When a surface Ta atom (bonded to 3 N, and to Si and Cl of the adsorbate; level with the adsorbate-free surface's top heavy atom) beside reacted SiMe3Cl (split into C2H6Si (on Ta), CH3 (on Ta) and Cl (on Ta)) on bare θ-TaN(0001), ending in Ta (coverage 1.12 per nm²) is calculated with RPBE ΔSCF on r2SCAN+rVV10 geometries (remark: its lab check passed, but had no case like this; the surface is metastable, as it has a lower form; its calibration, in a metal, may not carry over; other products may be lower), the core-level Ta 4f7/2 binding energy (from the Fermi level, calibrated to one measured line) is 22.64 eV.